Calculated properties

formula  symmetry  system  functional  remark  result
ScNiF6  R-3  at 6 GPa  PET-OMat-S (machine-learned potential)  -  volume 11.7 Å³/atom
rhombohedral CaLa2Ir  No. 160  at 4 GPa  r2SCAN  -  a-axis lattice constant 4.101 Å; lattice parameter c 27.08 Å; density ρ 6.441 g/cm³; average nearest-neighbor distance ⟨d_NN⟩ 3.052 Å; shortest Ir nearest-neighbour distance 2.810 Å; largest Ir–ligand distance in the first coordination shell 2.827 Å
tetragonal Y2ZnAl  No. 123  -  r2SCAN  -  N(E) within ~0.2 eV of E_F 0.536 states/eV per atom; Fermi velocity averaged over the Fermi surface 3.910 10⁵ m/s; Drude ħω_p (rms average over x, y and z) 3.574 eV; intraband plasma energy for polarisation parallel to the basal plane 3.686 eV; c-axis Drude plasma frequency 3.338 eV; (ρλ)_avg over directions 19.63 10⁻¹⁶ Ω m²
AlGaN2  P-4m2  4 + 4 superlattice  GW (G₀W₀@HSE06)  -  calculated energy gap 4.45 eV
orthorhombic Ta3Fe3Ni3Al2Ga  No. 44  -  HISS  -  calculated energy gap 0.00 eV
monoclinic Ca2LaNbO6  No. 12  -  r2SCAN+D3(BJ)-ATM  -  heat of formation -3.29 eV per atom
trigonal ordered Zr0.5Hf0.5S1.5Se0.5  No. 156  -  rev-vdW-DF2  -  hole conductivity effective mass (directional harmonic mean) 0.299 mₑ
triclinic CaMnBr5Cl  No. 1  -  PBEsol+DMFT  -  long-time d-shell moment in the paramagnet (maximum over sites) 3.399 Bohr magnetons; maximum instantaneous local moment of a d shell 3.602 Bohr magnetons
monoclinic ordered Zr0.5Hf0.5SeTe  No. 10  -  PET-OMat-S (machine-learned potential)  doubtful: it includes the strain energy of another functional's geometry  heat of formation -1.09 eV per atom
tetragonal Ga3NAs2  No. 119  +1.5% biaxial strain in the (001) plane, other dimensions held  HSE06  -  calculated E_g^dir 0.255 eV
rhombohedral Lu2YAlO6  No. 148  -  r2SCAN  -  elastic stiffness coefficient c33 202.6 GPa; elastic stiffness coefficient c44 52.50 GPa; ν (Hill average) 0.269; isotropic aggregate V_P 5.648 km s⁻¹; polycrystalline shear wave velocity 3.173 km s⁻¹; Debye temperature (elastic) 455.2 K
cubic Mg2Sc6O  No. 225  -  PBEsol  -  N(E) within ~0.2 eV of E_F 1.074 states/eV per atom; G_Hill 43.06 GPa; modulus of elasticity (Hill average) 106.1 GPa; elastic stiffness coefficient c11 102.7 GPa; elastic stiffness coefficient c12 47.74 GPa; elastic stiffness coefficient c44 58.17 GPa
tetragonal MnPt8  No. 139  +2.25% shear strain between [100] and [001]  PBEsol+DMFT  -  calculated energy gap 0.00 eV
tetragonal CsAuS2  No. 127  -  BEEF-vdW  -  elastic stiffness coefficient c33 95.01 GPa; elastic stiffness coefficient c44 7.82 GPa; ν (Hill average) 0.279; isotropic aggregate V_P 2.580 km s⁻¹; polycrystalline shear wave velocity 1.428 km s⁻¹; Debye temperature (elastic) 150.2 K
Mg2Zr2Cd  I4/mmm  on the lattice of Mg2Zr2Zn  r2SCAN  without LO-TO splitting  ω_max(Γ) 299 1/cm
tetragonal SrCaMnSeO6  No. 82  -  PBEsol  not the ground state; doubtful: the cell and its end members may not have kept one structure  energy of mixing ΔE_mix (reference states: Sr2MnSeO6 and Ca2MnSeO6, both in space group I4/m) 5.252 meV atom⁻¹
monoclinic Cu2ScInW4O16  No. 5  -  rMS-RPBEl  doubtful: it includes the strain energy of another functional's geometry  heat of formation -1.76 eV per atom
hexagonal Ba3La  No. 187  on the lattice of Ba3Sr  HISS  -  N(E) within ~0.2 eV of E_F 1.908 states/eV per atom
trigonal Sc2AlN3  No. 164  -1.5% biaxial strain in the (0001) plane, other dimensions held  GW (G₀W₀@HSE06)  -  calculated energy gap 1.66 eV
BiNO2F6  Cmmm  at 3 GPa  HSE06+D3  -  b lattice parameter 6.665 Å; lattice parameter c 5.656 Å; density ρ 4.742 g/cm³; average nearest-neighbor distance ⟨d_NN⟩ 1.726 Å; shortest Bi nearest-neighbour distance 1.975 Å; largest Bi–ligand distance in the first coordination shell 1.994 Å
tetragonal Cs2SeI4  No. 139  -  LDA  -  volume 45.4 Å³/atom
trigonal Lu2O2Se  No. 164  -  PBEsol  -  volume 15.9 Å³/atom
rhombohedral Mg2RhAl3  No. 166  -  rev-vdW-DF2  -  volume 16.8 Å³/atom
rhombohedral SnAs2Se4  No. 166  -  rVV10  -  volume 25.2 Å³/atom